RPBE predicts that one Mn atom adsorbed on θ-TaN(0001) with NH occupying every site of the next N layer (no chemical reaction with the support) (remark: the same calculation in r2SCAN+rVV10 missed its lab check; rests on an intact structure that is metastable against reacting with the surface; an idealized termination) has an adatom adsorption energy vs. free atom, sign chosen so that positive means bound of 1.76 eV.
ωB97M-V/SMD//B3LYP-D4 predicts that the first transition state in the aqueous cleavage of the Ge-O bond of GeH(GeH3)2-OH (a cluster model of germanium) by OH⁻ (3 further explicit waters, etchant at 1 mol/L, associative path; at this point: Ge-O forms and H transfer) has a Wiberg bond index (WBI) for the Ge-O bond to the departing group of 0.66, an intrinsic atomic orbital partial charge on the central germanium atom of 0.57 e, a q_IAO(leaving O) of -0.92 e and a Wiberg bond index of the forming Ge–O bond of 0.10.
HSE06 (relaxed in HSE06) predicts that N_O in amorphous In-Ga oxide (In:Ga = 1:5) (Ga–O bond distances of 1.84, 1.85 and 2.14 Å at this oxygen site before the defect is introduced) (remark: a learned potential made the glass; not checked against measurements, and a related check on crystals missed; one site in one model) has a correlation energy U of 0.38 eV.
r²SCAN gives a nearest-neighbor C_{Si}–Hᵢ pair in zinc blende SiGe (ordered compound, not a random alloy, M_tot(q = 0) = 1 μB, M_tot(q = -1) = 0 μB, q = -1 in a local, not global, energy minimum) (remark: the same atoms are lower as another defect; this method missed its lab check) an ε(-1/0) − E_v of 0.67 eV and an E_c − ε(-1/0) of 0.10 eV.
optB88-vdW//rev-vdW-DF2 predicts that AlH(CH3) adsorbed on Al-terminated RuAl(100) precovered with 1.9 tmm per nm² (1.07 nm² cell, tmm: trimethylenemethane) (remark: the same calculation in rev-vdW-DF2 missed its lab check on clean surfaces) has a ΔE_f vs. Al(s) and CH₄(g) of 0.03 eV and a change in adsorption energy relative to the clean surface (positive = weaker binding) of -0.02 eV.
rev-vdW-DF2 predicts that the reaction Ru(CH2CHCHCH2)(PhEt)* → Ru(CH2CHCHCH)(PhEt)* + H* on Ru(0001) precovered with 1.3 PhEt per nm² (1.59 nm² cell, PhEt: ethylbenzene) (remark: this method missed its lab check on clean surfaces' barriers) has a change in transition-state energy from the clean surface, with both energies relative to the gas of 0.77 eV.
GGA-PBEsol gives the band of the antisymmetric Ga-N stretch of N bonded to three Ga and Hf (mixed with the symmetric Hf-N stretch of N bonded to three Ga and Hf; the highest in wavenumber of 3 such; one mode per cell) at the reacting site after the step HfCl4 → HfCl3* + Cl* on GaN(101̄0) (bare) (cell area 1.0 nm²) (remark: the product may have lower forms) a harmonic wavenumber of 689 cm^-1.
rev-vdW-DF2 gives the reaction OH* → H* + O* on Al/Cu-terminated η2-CuAl(001) (axes b < c < a) (remark: this method missed its lab check) an intrinsic activation energy of the surface step, from the adsorbed reactant of 0.95 eV.
G0W0@ωB97X-D3(BJ)//ωB97X-D3(BJ) predicts that gaseous Hf(NEt2)3 (name: tris(diethylamido)hafnium) (remark: not checked against measurements) has a binding energy of occupied level 1, counted from the highest, with levels of like energy grouped of 5.3 eV, a binding energy of occupied level 2, counted from the highest, with levels of like energy grouped of 7.9 eV, a binding energy of occupied level 3, counted from the highest, with levels of like energy grouped of 8.1 eV, a binding energy of occupied level 4, counted from the highest, with levels of like energy grouped of 10.5 eV, a binding energy of occupied level 5, counted from the highest, with levels of like energy grouped of 10.7 eV and a binding energy of occupied level 6, counted from the highest, with levels of like energy grouped of 12.0 eV.
GGA-PBEsol gives a single Sb adatom on Mo(211) (remark: the same calculation in r2SCAN+rVV10 missed its lab check on barriers) a lowest hopping diffusion barrier of 0.493 eV, an adatom migration barrier for hopping in the second most favorable direction of 1.607 eV and a barrier for replacement of a surface-layer atom by the adatom (exchange process) of 1.665 eV.
r2SCAN with semicore states predicts that an O atom (bonded to 1 In and 3 Zn at 1.96 to 2.08 Å) in amorphous In-Zn mixed oxide with a molar In-to-Zn ratio of 2:1 (defect-free, melt-quenched sample 8) (remark: such values missed their lab check; a learned potential made the glass) has a ¹⁷O quadrupole coupling constant (C_Q) of -1.75 MHz.
r2SCAN+rVV10 gives the reaction O-InCl2* + H2O → O-InCl(OH)* + HCl (co-reactant's ligand exchange; following O-H* + InCl3 → O-InCl2* + HCl; the grafted In is bonded to one O and one OH of the surface) on hydroxylated rutile SnO₂(110) with 4.7 terminal OH and 4.7 bridging OH per nm² (1.29 nm² surface cell) (remark: other bonds change too; sensitive to the slab's thickness) a zero-point vibrational contribution to the energy of reaction, from isolated reactants to isolated products of -0.04 eV.
RPBE on r2SCAN geometries gives Bi_Ta in a-TaC (averaged over sites) (remark: not checked against measurements; a learned potential made the glass; some hops don't start from their lowest state; some hops differ from the host atom's; only 1 site gave a value; sites were chosen for an easy hop of the host's atom) a vacancy-assisted diffusion activation energy measured from the Ta self-diffusion value (difference of migration barriers, less the binding to the vacancy) of -1.73 eV.
r2SCAN+rVV10 gives the reaction OH* + EtOH → OEt* + H2O (surface group's replacement) on hydroxylated anatase TiO2(001), with 4.7 terminal OH per nm² (1.28 nm² cell) a q_Bader of the reacting Ti atom at the TS of 2.33 e and a q_Bader of the reacting H atom at the TS of 0.64 e.
RPBE ΔSCF on r2SCAN+rVV10 geometries gives a surface W atom (bonded to 10 W, and to N of the adsorbate; 0.1 Å above the adsorbate-free surface's top heavy atom) beside intact adsorbed HNMe2 on bare W(110) (coverage 0.88 per nm²) (remark: its lab check passed, but had no case like this) a W 4f7/2 core-level binding energy relative to E_F (calibrated against one experimental peak) of 31.32 eV and a W 4f7/2 binding energy shift relative to the substrate peak of -0.07 eV.
transition-state theory on RPBE//r2SCAN+rVV10 gives the reaction N2H4 → NHNH2* + H* (dissociative adsorption) on bare InAs(110) facet (1.57 nm² surface cell) (remark: r2SCAN+rVV10 missed its lab check on barriers) a lg(r/s⁻¹) per free surface site, gas → TS, 1 Torr, 200 °C of -13.2, a lg(r/s⁻¹) per free surface site, gas → TS, 1 Torr, 300 °C of -10.7, a lg(r/s⁻¹) per free surface site, gas → TS, 1 Torr, 400 °C of -8.9, a log10 k_ads→TS (k in s⁻¹) at 100 °C of -13.1, a log10 k_ads→TS (k in s⁻¹) at 200 °C of -7.9 and a log10 k_ads→TS (k in s⁻¹) at 300 °C of -4.4.
LDA on r2SCAN+rVV10 geometries gives a shorted capacitor of wurtzite AlN (0001) between Ti-ended TiN(111) electrodes (8 cation planes thick, rock-salt TiN strained to fit the film, abrupt single-domain model, with 1 N added for each outermost cation at its top interface, polarized away from the top interface) (remark: not checked against measurements; an electrode reconstructed; includes any change in the interface's reconstruction) a formation energy with respect to the stoichiometric interface and N₂ at 0 K, without corrections of -0.45 eV per N added.
ωB97M-V//ωB97X-D3(BJ) gives the product complex of the gas-phase ligand exchange Ti(N(CH3)2)2Cl2 + Zn(C2H5)2 → Ti(N(CH3)2)2(C2H5)Cl + Zn(C2H5)Cl (singlet) (remark: not checked against measurements) a relative enthalpy ΔH at 298 K (isolated reactants taken as zero) of -54.0 kJ mol⁻¹.
r²SCAN gives a Ga atom (neighbours O at 1.87, 1.92, 1.98 and 2.13 Å; H at 1.63 Å; nearest metal Ga at 3.11 Å; 1.63 Å from the defect) at interstitial H (charge -1; as H on metal; nearest metals Ga at 1.6 Å, Ga at 2.0 Å, Ga at 2.9 Å, Ga at 3.0 Å and In at 3.1 Å) in amorphous In-Ga mixed oxide with a molar In-to-Ga ratio of 1:2 (remark: not checked against measurements; a learned potential made the glass; usually not the lowest form at this charge; without the cell's charged background, about 0.2 eV higher per unit of positive charge; with the core hole its sign may differ) an initial-state Ga 1s core-level binding energy shift relative to the Ga average in the defect-free film of -0.27 eV and a change in the atom's initial-state Ga 1s binding energy on introducing the defect of -0.46 eV.
r2SCAN on PBEsol geometries predicts that Ti randomly substituted for Rh in metallic rhodium (Fm3̄m) (2.9 defects per 100 lattice sites) has a g(E_F), electronic density of states per atom at the Fermi level of 1.1 states/(eV atom).
r2SCAN with semicore states gives a Zn atom (bonded to 4 O at 1.91 to 2.21 Å) in amorphous In-Zn mixed oxide with a molar In-to-Zn ratio of 1:1 (defect-free, melt-quenched sample 5) (remark: such values missed their lab check; a learned potential made the glass) a ⁶⁷Zn quadrupolar coupling constant C_Q of 38.1 MHz.
r2SCAN+rVV10 gives the etch step (*N)2(*NH)SiF + HF(g) + HF(g) → (*N)2SiF2 + *NH2 + HF(g) (HF breaking the Si-N back bond (to *NH), with a second HF as the proton's relay) on amorphous Si3N4 with 4.3 NH2 and 4.3 NH per nm² (at the Si that starts bonded to F at 1.61, N at 1.70, N at 1.78 and N at 1.82 Å, whose 1.70 Å bond breaks, 1.16 nm² cell) (remark: this method missed its lab check on barriers; a higher saddle may lie on the way; a proton is already shared or passed in the adsorbed state; its edge-sharing tetrahedra may be unusually reactive; one patch of a glass that a learned potential made; one site of one small amorphous model; the path runs on past a lower adduct; the saddle covers only a later part of the step; the surface is metastable, as it has a lower form) an activation energy from the adsorbed state of 2.36 eV and an overall E_a (max. rise from any state to a later one, incl. desorption) of 2.97 eV.
HSE gives a vanadium-on-dysprosium substitution in cubic dysprosium(III) oxide (24d Wyckoff site, 6-fold oxygen coordination, average distance 2.28 Å, chemical potentials equal to those of the pure elements) (remark: a hybrid suits this metal reservoir poorly; the guest's 4f shell is frozen; not checked against measurements) a formation energy (E_F = E_g/2) of 2.75 eV, a thermodynamically stable charge state at E_F = E_VBM + E_g/2 of 0.00 e, a defect formation energy of the +2 charge state for E_F at the valence band edge of -1.81 eV, a defect formation energy of the +1 charge state for E_F at the valence band edge of 0.06 eV, a defect formation energy of the 0 charge state for E_F at the valence band edge of 2.75 eV and a defect formation energy of the -1 charge state for E_F at the valence band edge of 7.20 eV.
RPBE predicts that a nearest-neighbor Nᵢ–Va_{Al} pair in PdAl (P2₁3) (remark: not checked against measurements) has a formation energy above that of the most favorable N site, at the Pd-rich extreme where the formation energy of a native defect falls to zero of 0.52 eV, a formation energy above that of the most favorable N site, at the Al-rich extreme where the formation energy of a native defect falls to zero of 2.24 eV and a defect formation energy relative to the lowest-energy N site, with chemical potentials halfway between their extremes of 1.25 eV.
r2SCAN-D4/SMD//B3LYP-D4 with no outer waters predicts that the aqueous conversion of [Fe(C3H2O4)(OH)(H2O)2]⁻ (trigonal bipyramidal, quintet, ligand bound by 2 carboxyl O) to [Fe(C3H2O4)(OH)(H2O)3]⁻ (trigonal bipyramidal, quintet, ligand bound by 1 carboxyl O) (balanced by liquid water; ligand, in any protonation state: malonate) (remark: not checked against measurements) has a Gibbs energy change under standard-state conditions at 25 °C of 24.6 kJ mol⁻¹.
binary-encounter-Bethe (BEB) theory on G0W0 levels//ωB97X-D3(BJ) predicts that gaseous P(NH2)3 (name: triaminophosphine) (remark: not checked against measurements) has an E(σ_max) for electron-impact ionization of 72 eV.
GGA-PBEsol predicts that aluminum at the coincidence-lattice interface between the (111) face of Rh and the (0001) face of Ti (one solute per 1.00 nm² of interface, lattice-matched at 16:13 surface cells with a 13.9° twist, mismatch strain of 1.6% and 1.6% taken up by Ti) (remark: the same calculation in r2SCAN missed its lab check; an idealized interface, with no sites tried inside the Ti; the conductor would break within itself first) has a free-surface minus interface segregation energy per solute atom (Rice-Wang, negative = embrittling), with the solute on the Ti fracture surface of 1.92 eV.
GGA-PBEsol gives the band of the rock of CH3 bonded to N (the 2nd highest in wavenumber of 3 such; one mode per cell) at the reacting site after the step Si-H* + Mo(NtBu)2(NMe2)2 → Si-Mo(NtBu)2(NMe2)* + HNMe2 on (2×1)-reconstructed Si(100) surface with each dimer atom capped by a single H (cell area 1.2 nm²) (remark: not checked against measurements; the product may have lower forms; rough, from few k-points) an integrated IR absorption intensity per cell, summed over both in-plane polarisations of 2.6 km/mol.
r2SCAN ΔSCF on r2SCAN+rVV10 geometries predicts that an F atom (in CF; bonded to C) of reacted CF2 (split into CF (on Hf and O) and F (on Hf)) on pristine monoclinic HfO₂(1̄11) (adsorption density 0.76 nm⁻²) (remark: its lab check passed, but had no case like this; other products may be lower) has an E_B(F 1s) (adsorbate-free surface E_vac = 0, calibrated to one experimental line) of 692.20 eV.
r2SCAN+rVV10 gives a surface O atom (bonded to Si, and to Al of the adsorbate; 0.4 Å below the adsorbate-free surface's top heavy atom) beside the adsorbed product of the step O-AlH2(NMe3)* + O3 → O-AlH(NMe3)(OOOH)* (earlier: AlH3(NMe3) binds at O-H and loses H as H2) on (101) surface of α-cristobalite SiO₂ with a single-silanol density of 4.9 nm⁻² (adsorption density 0.61 nm⁻²) (remark: the product may have lower forms) a d_O-Si of 1.59 Å and a surface–adsorbate O–Al bond length of 1.70 Å.
LAK on r2SCAN geometries predicts that C2/m β-Ga₂O₃ with 8.33% Ta-for-Ga substitution (3.2×10²¹ dopants per cm³) (neutral dopants periodically arranged on C_s sites with 6-fold oxygen coordination, undoped lattice constants from r2SCAN, SOC omitted) (remark: the same calculation in HSE06 missed its lab check; dopant states pin the Fermi level, so the carrier count is an estimate) has a rigid-band electron optical mass along [100] of the dopant-free host at the same carrier concentration of 0.531 m0, a b-axis optical mass m*_opt (undoped host, rigid bands, same electron concentration) of 0.505 m0 and a Drude optical mass along a × b for the undoped host bands rigidly filled with the same number of conduction electrons of 0.506 m0.
PBE0-D3(BJ) on r2SCAN+rVV10 geometries gives the reaction Si-O + HBr → Si-Br + H-O of one molecule with one Si-O bond in a-Hf₂Si₂O₅N₂ (one representative site, d(Si–O) = 1.67 Å, ∠Si–O–Si = 129°, attacked Si bound to 2 O + 2 N, leaving O to 2 Si) (remark: not checked against measurements; a learned potential made the glass; other bonds change too; the search is unsure in glasses with a metal) an encounter complex energy relative to the infinitely separated molecule and glass of 1.79 eV.